Simulation summary

* diamond (C), pair made of a substitutional boron impurity and a substitutional oxygen impurity, charge -2, spin 1/2, about C1 symmetry, nucleus: C with 4 C at 1.53 to 1.55 Å, 2.33 Å from the atom with the most spin, the lower in isotropic coupling's size of 2 such: r²SCAN on HSE06 geometries (remark: in a test radical the isotropic part was over 25% off the all-electron value) isotropic ¹³C hyperfine coupling a 43.6 MHz, axial ¹³C hyperfine coupling b (A∥ = a + 2b) 3.48 MHz
* bare (110)-oriented molybdenum surface, surface Mo atom (bonded to H and 10 Mo; level with the adsorbate-free surface's top heavy atom) beside intact adsorbed Ta(NtBu)(NEt2)3, adsorbate coverage of 0.65 per nm²: r²SCAN on r²SCAN+rVV10 geometries Bader charge of Mo (ground state) 0.04 e, Bader charge of Mo (with the core hole, counting its charge) -0.39 e
* wurtzite AlN in P63mc, B on Al's site next to Ca on Al's site, charge +1, spin 1, about C1 symmetry, nucleus: Al with 4 N at 1.86 to 1.91 Å, 4.52 Å from the atom with the most spin: HSE (remark: the isotropic part lacks core polarization) isotropic ²⁷Al hyperfine coupling a -14.0 MHz, axial ²⁷Al hyperfine coupling b (A∥ = a + 2b) 0.50 MHz
* O-site vacancy in 5:1 In:Si amorphous oxide (cation atomic ratio): HSE (remark: a learned potential made the glass; probably too shallow; leaves out levels buried in the valence band; some of its traps are shallow in r2SCAN, and may ionise in a larger cell) standard deviation over sites of the filled Kohn-Sham defect level (charge 0) 0.48 eV
* CH3CH2OH* → CH3CH2O* + H* on Ru(0001) at an hfac precoverage of 1.3 nm⁻², 1.59 nm² cell, hfac: hexafluoroacetylacetonate: harmonic transition-state theory on r²SCAN+rVV10//rev-vdW-DF2 (remark: the same calculation in rev-vdW-DF2 missed its lab check on clean surfaces' barriers; the barrier may be too high, as the path starts above the reactants' lowest state) log10 of the forward rate constant in s⁻¹ (200 °C) 2.6, log10 of the forward rate constant in s⁻¹ (300 °C) 4.5, log10 of the forward rate constant in s⁻¹ (400 °C) 5.8, log10 of the backward rate constant in s⁻¹ (300 °C, per site at unit coverages) -1.1
* reaction Ir(C2H4)(Cp)* → Ir(C2H4)* + (Cp)* on Ir(100): r²SCAN+rVV10//rev-vdW-DF2 (remark: this method puts whole depositions too far uphill; an adsorbate's ring lies on the surface, and has nearly left its metal) reaction energy (each species adsorbed separately) -0.75 eV
* V_O defect in the interface region of a-Hf0.5Zr0.5O2 on a-SiO2, 0.3 Å into the amorphous Hf0.5Zr0.5O2 from interface 1, total charge +2, reaction: H in the O vacancy + H on a nearby anion → the vacancy + H2: r²SCAN (remark: one path at one site in one model; may include a change elsewhere in the stack; not checked against measurements) reaction energy (final less initial state) 0.33 eV
* Al(111) surface alloy with 25 at.% Sn in the outermost layer: GGA-PBEsol (remark: the added element's arrangement is assumed) work function 4.22 eV
* HfO2(001) (monoclinic, clean surface), C atom (in C4H10Al; bonded to 3 H and C; one of 2 alike) of reacted AlEt3 (split into C4H10Al (on Hf and O) and C2H5 (on Hf)), adsorbate coverage of 0.95 per nm²: r²SCAN+rVV10 (remark: the surface is metastable, as it has a lower form; other products may be lower) shortest bond length C-H 1.09 Å, longest bond length C-H 1.10 Å, bond length C-C 1.54 Å, height above the adsorbate-free surface's top heavy atom 2.7 Å
* amorphous SiO2 with 4.1 × 10¹⁴ OH groups/cm², reaction O-H* + SiH3(NiPr2) → O-SiH2(NiPr2)* + H2 (first ligand exchange), A_cell = 1.45 nm²: HSE06-D3(BJ)//r²SCAN+rVV10 (remark: r2SCAN+rVV10 missed its lab check on barriers; one patch of a glass that a learned potential made) activation barrier (from the adsorbed state) 1.65 eV
* diamond-cubic Ge in Fd-3m, Sb on Ge's site next to a vacancy of Ge, at the measured lattice, charge -1, spin 1, about C3v symmetry, nucleus: Ge with 4 Ge at 2.45 to 2.48 Å, 4.26 Å from the atom with the most spin, mean of 6 alike: DD-PBE0 on HSE06 geometries (remark: the ground state is unsure; probably depends on the cell's size; the isotropic part lacks core polarization) isotropic ⁷³Ge hyperfine coupling a -2.37 MHz, axial ⁷³Ge hyperfine coupling b (A∥ = a + 2b) -0.99 MHz
* hydrogen interstitial (H_i) in amorphous In-Ge oxide with In:Ge = 5:1, avg. over sites: r²SCAN (remark: a learned potential made the glass; not checked against measurements; in r2SCAN it would probably ionise first at some sites) lowest single-hop barrier (charge -1, H moves among the metals) 0.78 eV
* reaction Pt(CH3)3Cp(g) + 8 (CH3)2NNH2(g) → Pt(s) + 8 CH3NCH2(g) + 8 HCN(g) + 15 H2(g): ωB97M(2) with measured sublimation enthalpies (remark: the same calculation in ωB97M-V missed its lab check) reaction enthalpy at 298 K 9.42 eV
* aqueous cleavage of the Si-O bond of Si(OH)F2-OH by HO2⁻ (keeping its O-O bond), associative attack at 1 molar etchant, with 3 more water molecules included explicitly: ωB97M-V/SMD//B3LYP-D4 (remark: this method missed its lab check) electronic energy of the reactant complex relative to the separated reactants -97.7 kJ/mol, electronic energy of the first transition state relative to the separated reactants (Si-O forms) -55.0 kJ/mol, electronic energy of the intermediate relative to the separated reactants (adduct) -107.8 kJ/mol, electronic energy of the second transition state relative to the separated reactants (Si-O breaks and H transfer) -25.8 kJ/mol, electronic energy of the product complex relative to the separated reactants -74.3 kJ/mol
* amorphous In-Ga-Zn oxide (In:Ga:Zn = 1:4:1), metal with the most spin at an O vacancy (charge +1): LAK on r²SCAN geometries (remark: not checked against measurements; a learned potential made the glass; the isotropic part lacks core polarization; such forms are almost never the stable ones; some sites may ionize in a larger cell) isotropic ⁶⁹Ga hyperfine coupling (mean over 26 sites where that is Ga) 2018 MHz, isotropic ⁶⁹Ga hyperfine coupling (lowest of 26 sites where that is Ga) 902 MHz, isotropic ⁶⁹Ga hyperfine coupling (highest of 26 sites where that is Ga) 3574 MHz, scatter (1σ) of the isotropic ⁶⁹Ga hyperfine coupling (over 26 sites where that is Ga) 754 MHz, isotropic ⁶⁹Ga hyperfine coupling (mean over the 7 sites where it's bonded to 4 O) 2394 MHz
* aqueous-phase attack of the HF2⁻ ion that cleaves the Si–N bond of Si(NH2)2(OH)-NHSiH3 (a cluster representing silicon nitride), associative attack at 1 molar etchant, with 2 more water molecules included explicitly: ωB97M-V/C-PCM//B3LYP-D4 (remark: this method missed its lab check) Gibbs energy of the third intermediate relative to the separated reactants (adduct, 25 °C) 46.2 kJ/mol, Gibbs energy of the fourth transition state relative to the separated reactants (Si-N breaks and H transfer, 25 °C) 49.0 kJ/mol, Gibbs energy of the product complex relative to the separated reactants (25 °C) -38.8 kJ/mol
* amorphous In-Zn-O with In:Zn = 1:5, Zn atom (bonded to 4 O; 3.72 Å from the defect) at an O vacancy (charge 0; the missing O was bonded to 1 In and 3 Zn; nearest metals Zn at 1.7 Å, In at 1.8 Å, Zn at 2.1 Å, Zn at 2.2 Å and Zn at 3.2 Å): r²SCAN (remark: not checked against measurements; a learned potential made the glass; includes a lasting rearrangement of the glass; with the core hole its sign may differ) initial-state Zn 1s binding-energy shift (relative to its element's mean in the defect-free film) -0.26 eV, initial-state Zn 1s binding-energy shift (relative to the same atom without the defect) -0.07 eV
* MgZnSe2 in P-4m2, Mn on Zn's site, an ordered alloy: r²SCAN+rVV10 distance from the Mn atom to its nearest neighbour, Se (charge +1) 2.48 Å, displacement of the Mn atom from the lattice site (charge +1) 0.01 Å, distance from the Mn atom to its nearest neighbour, Se (charge 0) 2.53 Å, displacement of the Mn atom from the lattice site (charge 0) 0.01 Å
* adsorbed Mo monomer at a type-B step (triangular microfacet) on Zr(0001): r²SCAN+rVV10 (remark: this method missed its lab check on barriers; the adatom is metastable, as it's lower once it enters or rearranges the surface; it may sink or react before it hops; the slab's magnetism may be an artefact) hopping barrier on the upper terrace 0.265 eV, hopping barrier along the step's foot 0.226 eV
* SiHCl3* → SiHCl2* + Cl* elementary reaction on Si-terminated PtSi ((011) facet, axes b < a < c) with an Si precoverage of 15.8 per nm², slab cell with a surface area of 1.58 nm²: rev-vdW-DF2 (remark: not checked against measurements; the surface itself rearranges; the layer rearranges into a lower form than its reference; the layer rearranges into a higher form than its reference, and a lower one may exist; the search may have missed a lower arrangement of the layer) reaction energy (each species adsorbed separately) -1.18 eV
* 1T-HfS2 in P-3m1, Ir on Hf's site: DD-RSH-CAM (remark: a further charge may be stable) highest stable charge 0.00 e, lowest stable charge -1 e
* polar orthorhombic (Pca21) HfO2 with Ba on 3.12% of the cation sites and W on 3.12% of the cation sites, stress-free, one Hf30BaWO64 SQS, monodomain, 1 = long axis, 3 = polarization direction with fluorite as the nonpolar reference: r²SCAN+rVV10 clamped-ion piezoelectric constant e33 0.61 C/m², internal-strain part of the piezoelectric constant e33 -2.28 C/m², clamped-ion elastic constant C33 444 GPa
* amorphous In-Zn-O with In:Zn = 1:2, H atom (of a hydroxyl; nearest O at 0.970 and 2.68 Å; its O has Zn at 2.00 Å (which has 4 O), Zn at 2.03 Å (4 O), Zn at 2.13 Å (4 O)) at interstitial H (charge -1; as a hydroxyl; nearest metals Zn at 2.3 Å, In at 2.4 Å, Zn at 2.5 Å, Zn at 2.6 Å and In at 3.1 Å): LAK on r²SCAN geometries (remark: such values missed their lab check, which had only other elements; a learned potential made the glass; it may ionize in a larger cell; metals trap two of the electrons, and in HSE06 such forms are almost never as stable as charge +1; includes a lasting rearrangement of the glass) quadrupole coupling C_Q of ²H 0.288 MHz, field-gradient asymmetry η 0.04
* amorphous In2O3 (a-In2O3), O atom (neighbours In at 2.00 Å (which has 4 O), In at 2.13 Å (6 O), In at 2.14 Å (6 O); 2.74 Å from the defect) at an O vacancy (charge +2; the missing O was bonded to 4 In; nearest metals In at 2.3 Å, In at 2.5 Å, In at 2.5 Å, In at 2.7 Å and In at 3.7 Å): LAK on r²SCAN geometries (remark: such values missed their lab check; a learned potential made the glass) quadrupole coupling C_Q of ¹⁷O 5.33 MHz, field-gradient asymmetry η 0.35
* amorphous Ga-Zn-O with Ga:Zn = 5:1, H atom (neighbours Zn at 1.72 Å (which has 4 O), Ga at 1.79 Å (4 O); nearest O at 2.42 and 2.54 Å) at an O vacancy holding one H (charge -1; as H on metal; the missing O was bonded to 2 Ga and 1 Zn; nearest metals Ga at 1.6 Å, Ga at 1.6 Å, Zn at 2.3 Å, Ga at 2.9 Å and Ga at 3.1 Å): HSE06 on r²SCAN geometries (remark: such values missed their lab check, which had only other elements; a learned potential made the glass; metals trap two of the electrons) quadrupole coupling C_Q of ²H -0.039 MHz, field-gradient asymmetry η 0.45
* alpha-Al2O3 in R-3c, Ga on Al's site next to interstitial H, charge 0, spin 1/2, about C3 symmetry, nucleus: O with 4 Al at 1.87 to 1.99 Å and 1 H at 2.02 Å, 2.02 Å from the atom with the most spin, mean of 3 alike: PBEsol on HSE06 geometries (remark: this charge is never the stable one) isotropic ¹⁷O hyperfine coupling a -33.7 MHz, axial ¹⁷O hyperfine coupling b (A∥ = a + 2b) -9.27 MHz, quadrupole coupling eQVzz/h of ¹⁷O 2.00 MHz, net spin on the atom (in its Voronoi cell) 0.053 electrons
* zinc-blende SiGe in F-43m, P on Ge's site next to a vacancy of Si, an ordered alloy, charge +1, C3v symmetry: RPBE at r²SCAN's lattice mean distance from P to 3 Si neighbours (for the defect's P, 64-site cell, one k-point) 2.316 Å
* PdSi in Pnma, free-standing 0.86 nm diameter [001] nanowire, 24 atoms per repeat, as Pd12Si12, 300 K, current along the wire: PBEsol on rescaled r²SCAN geometries (remark: not checked against measurements; partly reconstructed from the ideal cut) ballistic conductance 2.11 G₀, ballistic conductance per cross-sectional area 0.286 ×10¹⁵ S/m², ratio to the bulk's ballistic conductance per area 0.617, ratio to the bulk's conductivity (at the same constant relaxation time) 0.294
* rutile SnO2 in P42/mnm, Al on Sn's site next to Sb on Sn's site, in its lowest form at each charge: HSEsol (remark: the supercell may bias an open shell's anisotropy; not checked against measurements) slope of the formation energy with tensile biaxial strain in the (001) plane (charge +1, Fermi level at the valence band top) 134 meV/%, slope of the formation energy with tensile strain under uniaxial stress along [100] (charge +1, Fermi level at the valence band top, minimum over orientations) 24 meV/%, slope of the formation energy with tensile strain under uniaxial stress along [100] (charge +1, Fermi level at the valence band top, maximum over orientations) 29 meV/%
* amorphous As2Se3, one CO2 molecule, at one cell's bottleneck, in a ring of 9 As and 8 Se atoms, centred 2.72 Å from the nearest atom of the undisturbed glass, closest contact O to As 2.80 Å: transition-state theory on r²SCAN+rVV10 (remark: not checked against measurements; a learned potential made the glass; a lower path may be missing; uncertain by an order of magnitude or more; a real film may be far more permeable) log10 of the permeability in mol/(m s Pa) (that cell's, dilute gas, 25 °C) -29.3, log10 of the permeability in mol/(m s Pa) (that cell's, dilute gas, 200 °C) -24.3, log10 of the permeability in mol/(m s Pa) (that cell's, dilute gas, 400 °C) -21.6
* the reaction AlCl2* → AlCl* + Cl* on Rh(100): harmonic transition-state theory on optB88-vdW//rev-vdW-DF2 (remark: the same calculation in rev-vdW-DF2 missed its lab check on barriers) log10 of the forward rate constant in s⁻¹ (200 °C) 11.6, log10 of the forward rate constant in s⁻¹ (300 °C) 11.6, log10 of the forward rate constant in s⁻¹ (400 °C) 11.7, log10 of the backward rate constant in s⁻¹ (300 °C, per site at unit coverages) 6.9
* Hf0.5Zr0.5O2 on Si(001) with an interfacial SiO2 layer, Si atom (bonded to 1 H at 1.45 Å and 3 O at 1.59 to 1.69 Å; bonded to the added H; 2.3 Å into the amorphous SiO2 from the SiO2/Hf0.5Zr0.5O2 interface nearest the channel's lower face) at interstitial H (charge -1; 2.5 Å into the amorphous SiO2 from the SiO2/Hf0.5Zr0.5O2 interface nearest the channel's lower face) in a stack: HSE (remark: one small model of the interface; atoms move off their sites) intrinsic-atomic-orbital (IAO) charge of Si (ground state) 1.55 e